{"compound": "bare monoclinic HfO2(001)", "system": "surface Hf atom (bonded to 6 O, and to Cl of the adsorbate; 1.1 Å below the adsorbate-free surface's top heavy atom; one of 2 alike) beside intact adsorbed SiCl4, coverage 0.95 per nm²", "method": "r2SCAN ΔSCF on r2SCAN+rVV10 geometries", "remark": "its lab check passed, but had no case like this; the surface is metastable, as it has a lower form; its calibration, in a metal, may not carry over; at best metastable, as a reacted form is lower; less sure for a transition metal in a compound", "BE(Hf 4f7/2) relative to E_vac of the surface prior to adsorption (single-line experimental calibration) [eV]": 22.29}